Computed values

Task: estimate the r2SCAN+rVV10 result for ordered Rb0.5Na0.5AgCl2 [I222].
Answer: average atomic basin volume of rubidium from Bader analysis 26.0 Å^3, average atomic basin volume of sodium from Bader analysis 9.8 Å^3, average atomic basin volume of silver from Bader analysis 22.6 Å^3 and average atomic basin volume of chlorine from Bader analysis 31.7 Å^3

Task: estimate the r2SCAN+U result for Cr2W3O12 [R-3].
Answer: average atomic basin volume of chromium from Bader analysis 7.6 Å^3, average atomic basin volume of tungsten from Bader analysis 11.9 Å^3 and average atomic basin volume of oxygen from Bader analysis 17.3 Å^3

Task: estimate the r2SCAN+rVV10 result for β-molybdenum ditelluride.
Answer: average atomic basin volume of molybdenum from Bader analysis 15.4 Å^3 and average atomic basin volume of tellurium from Bader analysis 31.4 Å^3

Q: What does DFT-r2SCAN give for ZrTm3Na3S8 [R-3m]?
A: The average atomic basin volume of sodium from Bader analysis is 9.3 Å^3, the average atomic basin volume of thulium from Bader analysis is 14.2 Å^3, the average atomic basin volume of zirconium from Bader analysis is 12.4 Å^3 and the average atomic basin volume of sulfur from Bader analysis is 32.4 Å^3.